r²SCAN+rVV10 predicts that Ni2PI (Pmn2_1) (remark: doubtful: it includes the strain energy of another functional's geometry) has a ΔHf of -0.21 eV atom⁻¹.
LDA gives ε-indium monoselenide (remark: doubtful: it includes the strain energy of another functional's geometry) a ΔHf of -0.47 eV atom⁻¹. In the lab, InSe (phase not stated) shows a formation enthalpy of -118 kJ/mol (298.15 K).
Stillinger-Weber (force field) gives the HgZn2S2Se(100) surface (Imm2) (7.9-Å-thick slab) an E_surf of 0.89 J m⁻².
PBE+D3 predicts that SnSi2O6 (C2) has a ΔHf of -2.34 eV atom⁻¹.
LDA predicts that the (110) surface of rock-salt TiN (Fm-3m) (10.3 Å film) has a computed band-gap energy of 0.00 eV. Experiment gives bulk TiN (rock-salt (B1), Fm-3m) a band gap of 0 eV (a metal, no gap).
HSEsol predicts that a (11-20)-oriented film of ScInN2 (slab thickness of about 7 Å) has a computed band-gap energy of 2.27 eV.
PBE predicts that the chalcopyrite CuBS2(110) surface (7.1-Å-thick slab) has a ⟨dNN⟩ of 1.981 Å, a vertical distance between the film's topmost and bottommost nuclei of 6.381 Å and a minimum distance between any two atoms of 1.800 Å.
LDA predicts that the 2H delafossite copper indium oxide(11-20) surface (6.6-Å-thick slab) has an EA of 4.61 eV.